Calculated properties

La3LuIn4 [P4/mmm, tetragonal] was studied in BLYP (remark: doubtful: it includes the strain energy of another functional's geometry), where its formation enthalpy equals -0.36 eV per atom. Within PET-OMat-S+D3(BJ) (machine-learned potential), K5AgAs2 [R-3m, rhombohedral] (remark: without LO-TO splitting) is found to have a highest Γ-point phonon frequency of 208 cm^-1. XeC2O4F2 [C2/m, monoclinic] (at p = 6 GPa) was studied in SCAN+rVV10, where its electron effective mass m* equals 1.76 mₑ. Within HSE06, anti-K2NiF4-type Ca4Bi2O (under +1.2% shear between [001] and [100]) is found to have an electron effective mass m* of 0.24 mₑ. Within HSE06, Ge2Bi2Te5 [Cm, monoclinic] is found to have a calculated band-gap energy of 0.40 eV. Within LDA, TaMnIr6 [P4/mmm, tetragonal] (↑↑ spin arrangement) is found to have a cell volume per atom of 13.9 A^3/atom. Ca4Mg2As2BiSb [Cm, monoclinic] was studied in PBE0, where its calculated Eg^dir equals 2.302 eV. In the lab, unstrained AlCu (η, C2/m) shows a density of 5.31 g/cm³. eta2-AlCu [C2/m] (+0.75% biaxial strain in the (001) plane) was studied in r2SCAN, where its a-axis length equals 12.06 Å, its cell parameter along the b axis equals 4.099 Å, its lattice constant c equals 6.823 Å, its density equals 5.444 g/cm^3, its average nearest-neighbour interatomic distance equals 2.451 Å and its minimum first-shell coordination distance d_min of Cu equals 2.390 Å.